Calculated properties

[r2SCAN] trigonal Fe2Co3Ge (P-3m1), (0001) surface, half a layer of Ge termination above Co: isotropic part of the surface stress tensor (positive for tension) = 2.1 N/m
[r2SCAN] Heusler Pd2TiSn (Fm-3m), (100) surface, ending in half a plane of Pd over TiSn: isotropic part of the surface stress tensor (positive for tension) = 2.2 N/m
[r2SCAN] orthorhombic manganese aluminum (Pmma), (001) surface, Mn termination above 2 Al: isotropic part of the surface stress tensor (positive for tension) = 0.5 N/m
[r2SCAN] Mg3Ti2Al18 (Fd-3m), (110) surface, ending in 1.5 Al (out of 5 Al) over half a plane of MgTi, 2 Al, 3.5 Al (out of 5 Al) and Mg2TiAl4: isotropic part of the surface stress tensor (positive for tension) = 1.2 N/m
[r2SCAN] hexagonal Ca2PdAl3 (P6_3/mmc), (10-10) surface, Ca2Al termination above 2 Al: isotropic part of the surface stress tensor (positive for tension) = 1.3 N/m
[r2SCAN] orthorhombic Ca3MgPd3 (Cmcm), (010) surface, 2 Ca termination above Pd and 2 Pd: isotropic part of the surface stress tensor (positive for tension) = 0.9 N/m
[r2SCAN] tetragonal FePd3 (I4/mmm), (112) surface, FePd3 termination above FePd3: isotropic part of the surface stress tensor (positive for tension) = 2.0 N/m
[r2SCAN] CaC2O4 (Pmna), (001) surface, ending in CaO over 2 O: isotropic part of the surface stress tensor (positive for tension) = 0.2 N/m
[r2SCAN] LaPd2Ge2 (I4/mmm), (101) surface, ending in half a plane of La over Pd: isotropic part of the surface stress tensor (positive for tension) = 0.9 N/m
[r2SCAN] Ba3SrO4 (Cmmm), (130) surface, ending in half a plane of Ba over O: isotropic part of the surface stress tensor (positive for tension) = 0.6 N/m
[r2SCAN] Co2O(PO4) (I41/amd), (001) surface, ending in half a plane of Co over 2 O: isotropic part of the surface stress tensor (positive for tension) = -0.3 N/m
[r2SCAN+rVV10] orthorhombic Sn(SCN)F (Pnma), (011) surface, Sn termination above NF: isotropic part of the surface stress tensor (positive for tension) = 0.0 N/m
[r2SCAN] monoclinic Y6C3S2 (C2/m), (131) surface, 3 Y termination above C3S2: isotropic part of the surface stress tensor (positive for tension) = 1.5 N/m
[r2SCAN] triclinic Ca13Rh2 (P-1), (132) surface, Ca13Rh2 termination above Ca13Rh2: isotropic part of the surface stress tensor (positive for tension) = 0.3 N/m
[r2SCAN] MgRuSn4 (I4/mcm), (001) surface, ending in half a plane of Mg over 2 Sn: isotropic part of the surface stress tensor (positive for tension) = 0.5 N/m
[r2SCAN+rVV10] SrAgBi (P63/mmc), (0001) surface, ending in half a plane of Sr over AgBi: isotropic part of the surface stress tensor (positive for tension) = -0.3 N/m
[r2SCAN] rhombohedral Li2BaMg2Si2 (R-3m), (01-12) surface, half a layer of Ba termination above Li: isotropic part of the surface stress tensor (positive for tension) = 0.5 N/m
[r2SCAN] orthorhombic TbPt2Si (Pnma), (100) surface, Tb termination above Si: isotropic part of the surface stress tensor (positive for tension) = 1.9 N/m
[r2SCAN] beta-magnesium molybdate (C2/m), (010) surface, 2 O (out of 6 O) termination above Mg, half a layer of Mo, 4 O (out of 6 O) and Mg2Mo2O4: isotropic part of the surface stress tensor (positive for tension) = 0.6 N/m
[r2SCAN+rVV10] Tb6FeSb2 (P-62m), (10-10) surface, ending in Tb over Sb: isotropic part of the surface stress tensor (positive for tension) = 0.1 N/m
[r2SCAN] Zr3TaC4 (Pm-3m), (110) surface, ending in half a plane of Zr2C2 over ZrTaC2: isotropic part of the surface stress tensor (positive for tension) = 0.9 N/m
[r2SCAN] tetragonal LiSi2B (P4_2/nmc), (101) surface, Li termination above 2 Si: isotropic part of the surface stress tensor (positive for tension) = -0.3 N/m
[r2SCAN] orthorhombic CeAu4Si2 (Cmmm), (010) surface, 2 Au termination above Si: isotropic part of the surface stress tensor (positive for tension) = -0.8 N/m
[r2SCAN] fcc copper, (111) surface, Cu termination above Cu: isotropic part of the surface stress tensor (positive for tension) = 2.0 N/m